DFT results

crystal  space group  case  theory  remark  result
product complex of the gas-phase protolysis Pt(CH3)3Cp + CH3C(O)OH → Pt(CH3C(O)O)(CH3)2Cp + CH4  -  spin singlet  PBE0-D3(BJ)//ωB97X-D3(BJ)  not checked against measurements  ΔH_298 with respect to the isolated reactants -19.8 kJ mol⁻¹
unmodified ZrN (100) surface  -  ordered monolayer of the amine C18H39N (R-NH2 → RNH2*, R = octadecyl)  BEEF-vdW on rev-vdW-DF2 geometries  this kind of calculation missed its lab check  grafting density giving the lowest per-molecule energy (of 3.18, 3.82 and 4.77) 4.77 molecules/nm²
an N vacancy near the interface of Si3N4 on GaN(1-100)  -  1.3 Å into the amorphous Si3N4 from interface 2, at a site bonded to 3 Si  HSE06  one site in one model; a metastable level; the defect moves or rebonds away from this site; not converged with the cell's size; this method missed its lab check; includes rebonding  configuration-coordinate difference ΔQ between the +2 and +1 charge states 12.5 amu^½ Å
bilayer of a-Al2O3 on top of a-InGa3Zn2O8  -  Zn atom (bonded to 4 O at 2.00 to 2.05 Å; bonded to the added O; 5.9 Å into the amorphous InGa3Zn2O8 from the interface) at interstitial O (charge -2; 6.5 Å into the amorphous InGa3Zn2O8 from the interface) in a stack  HSE06 ΔSCF  atoms' shifts narrowly missed their lab check; one small model of the interface; includes a wider rearrangement of the stack; atoms move off their sites  ΔBE (Zn 2p, same atom, with defect minus without) -0.39 eV
wurtzite AlN  P63mc  Pd on Al's site, charge 0, spin 3/2, about C3v symmetry, nucleus: Pd with 4 N at 2.08 to 2.10 Å, part of the defect and with the most spin  HSE06  -  integrated spin magnetization in the atom's Voronoi volume 1.425 electrons; s contribution to the site's PAW-sphere spin magnetisation -0.006 electrons; atomic p spin population ρ_p (PAW sphere) 0.061 electrons; atomic d spin population ρ_d (PAW sphere) 1.232 electrons; f-electron spin density integrated over the atomic PAW sphere 0.002 electrons
(0001) surface of α-quartz SiO2 with 9.7 F per nm²  -  etch step (*O)SiF3 + Cl(g) → *O• + SiClF3(g) (Cl• breaking the last Si-O back bond, from the Si side; once the site has reacted with 1 HF), 1.44 nm² supercell  r2SCAN+rVV10  -  Si-Cl separation at the saddle point (bond formed in the reaction) 2.07 Å; Si-O separation at the saddle point (bond broken in the reaction) 1.97 Å; ν_imag of the transition state (lower bound) 234 cm^-1
amorphous In-Zn oxide (In:Zn = 1:3)  -  O atom (bonded to 4 Zn at 1.91 to 2.02 Å), defect-free, quenched sample 5  HSE06 on r2SCAN geometries  such values missed their lab check; a learned potential made the glass  C_Q(¹⁷O) -1.84 MHz
lone vanadium adatom on suspended monolayer 1H-MoTe2 with a molybdenum monovacancy  -  relaxed adsorption geometry  r2SCAN+rVV10  this method missed its lab check  normal distance to the central plane of the 2D layer 3.25 Å